Calculated properties

RuIr₇ (space group Fm3̄m, cubic) by PET-OMat-S (machine-learned potential) → arithmetic mean of the Voigt and Reuss shear moduli 215.8 GPa, Hill-averaged Young's modulus 531.2 GPa, single-crystal elastic constant C11 551.2 GPa, single-crystal elastic constant C12 218.2 GPa, single-crystal elastic constant C44 256.6 GPa, isotropic Poisson ratio (VRH) 0.231
Au₅NiBi (space group P4/mmm, tetragonal) by PET-OMat-S (machine-learned potential) → arithmetic mean of the Voigt and Reuss shear moduli 21.68 GPa, Hill-averaged Young's modulus 60.60 GPa, single-crystal elastic constant C11 116.7 GPa, single-crystal elastic constant C12 90.09 GPa, single-crystal elastic constant C13 85.53 GPa, single-crystal elastic constant C33 136.4 GPa
ZrAg3 (space group Pm-3m) by PET-OMat-S (machine-learned potential) → arithmetic mean of the Voigt and Reuss shear moduli 14.61 GPa, Hill-averaged Young's modulus 41.61 GPa, single-crystal elastic constant C11 100.8 GPa, single-crystal elastic constant C12 86.39 GPa, single-crystal elastic constant C44 23.41 GPa, isotropic Poisson ratio (VRH) 0.424
CaLa2O4 (space group Fd-3m) by SevenNet-0 (machine-learned potential) → arithmetic mean of the Voigt and Reuss shear moduli 32.96 GPa, Hill-averaged Young's modulus 88.36 GPa, single-crystal elastic constant C11 130.3 GPa, single-crystal elastic constant C12 73.15 GPa, single-crystal elastic constant C44 36.24 GPa, isotropic Poisson ratio (VRH) 0.340
BaAgAlF₆ (space group P312, trigonal) by GGA-PBEsol → arithmetic mean of the Voigt and Reuss shear moduli 14.72 GPa, Hill-averaged Young's modulus 40.66 GPa, single-crystal elastic constant C11 89.48 GPa, single-crystal elastic constant C12 70.50 GPa, single-crystal elastic constant C13 42.51 GPa
LiNaBi₂Te₄ (space group P2/m, monoclinic) by PET-MAD-S 1.6 (machine-learned potential) → arithmetic mean of the Voigt and Reuss shear moduli 17.77 GPa, Hill-averaged Young's modulus 44.24 GPa, isotropic Poisson ratio (VRH) 0.245, longitudinal sound speed in the polycrystalline material 2.888 km s⁻¹, polycrystalline transverse sound velocity 1.679 km s⁻¹, θD from elastic constants 175.5 K
Co₃Pd (space group Pmmn, orthorhombic) by EAM (force field) → arithmetic mean of the Voigt and Reuss shear moduli 53.95 GPa, Hill-averaged Young's modulus 147.0 GPa, isotropic Poisson ratio (VRH) 0.363, longitudinal sound speed in the polycrystalline material 5.092 km s⁻¹, polycrystalline transverse sound velocity 2.362 km s⁻¹, θD from elastic constants 344.4 K
Heusler TiRu2Al (space group Fm-3m) by SevenNet-0 (machine-learned potential) → arithmetic mean of the Voigt and Reuss shear moduli 56.61 GPa, Hill-averaged Young's modulus 155.3 GPa, single-crystal elastic constant C11 281.0 GPa, single-crystal elastic constant C12 161.6 GPa, single-crystal elastic constant C44 54.64 GPa, isotropic Poisson ratio (VRH) 0.371
CsLiGeF₆ (space group P312, trigonal) by PET-MAD-S 1.6 (machine-learned potential) → arithmetic mean of the Voigt and Reuss shear moduli 13.73 GPa, Hill-averaged Young's modulus 35.64 GPa, single-crystal elastic constant C11 46.32 GPa, single-crystal elastic constant C12 18.76 GPa, single-crystal elastic constant C13 19.17 GPa, single-crystal elastic constant C33 59.62 GPa
Hf₃Zr₃PtNi (space group R3, rhombohedral) by PET-OMat-S (machine-learned potential) → arithmetic mean of the Voigt and Reuss shear moduli 25.61 GPa, Hill-averaged Young's modulus 71.63 GPa, single-crystal elastic constant C11 151.2 GPa, single-crystal elastic constant C12 91.46 GPa, single-crystal elastic constant C13 109.7 GPa, single-crystal elastic constant C33 135.2 GPa
Fr₂SnH₆ (space group P3̄m1, trigonal) by PET-MAD-S 1.6+D3(BJ) (machine-learned potential) → arithmetic mean of the Voigt and Reuss shear moduli 8.35 GPa, Hill-averaged Young's modulus 21.35 GPa, single-crystal elastic constant C11 30.21 GPa, single-crystal elastic constant C12 14.19 GPa, single-crystal elastic constant C13 8.86 GPa, single-crystal elastic constant C33 23.28 GPa
Ba2GaSbO6 (space group Fm-3m) by GGA-PBEsol → arithmetic mean of the Voigt and Reuss shear moduli 88.83 GPa, Hill-averaged Young's modulus 223.5 GPa, single-crystal elastic constant C11 234.8 GPa, single-crystal elastic constant C12 113.7 GPa, single-crystal elastic constant C44 114.8 GPa
Ca₃GdNP₂ (space group Immm, orthorhombic) by MACE-MPA-0 (machine-learned potential) → arithmetic mean of the Voigt and Reuss shear moduli 42.84 GPa, Hill-averaged Young's modulus 105.8 GPa, isotropic Poisson ratio (VRH) 0.235, longitudinal sound speed in the polycrystalline material 5.789 km s⁻¹, polycrystalline transverse sound velocity 3.408 km s⁻¹, θD from elastic constants 396.9 K
SrBi₂HfO₆ (space group R3, rhombohedral) by MACE-MPA-0+D3(BJ) (machine-learned potential) → arithmetic mean of the Voigt and Reuss shear moduli 22.74 GPa, Hill-averaged Young's modulus 63.53 GPa, single-crystal elastic constant C11 162.5 GPa, single-crystal elastic constant C12 133.8 GPa, single-crystal elastic constant C13 66.35 GPa, single-crystal elastic constant C33 115.7 GPa
Lu₂AlNbO₇ (space group Cm, monoclinic) by MACE-MPA-0 (machine-learned potential) → arithmetic mean of the Voigt and Reuss shear moduli 48.00 GPa, Hill-averaged Young's modulus 127.0 GPa, isotropic Poisson ratio (VRH) 0.323, longitudinal sound speed in the polycrystalline material 5.485 km s⁻¹, polycrystalline transverse sound velocity 2.805 km s⁻¹, θD from elastic constants 384.6 K
Co₂NiPt₃ (space group P3m1, trigonal) by MACE-MPA-0 (machine-learned potential) → arithmetic mean of the Voigt and Reuss shear moduli 67.58 GPa, Hill-averaged Young's modulus 184.2 GPa, single-crystal elastic constant C11 380.8 GPa, single-crystal elastic constant C12 185.8 GPa, single-crystal elastic constant C13 145.2 GPa, single-crystal elastic constant C33 316.5 GPa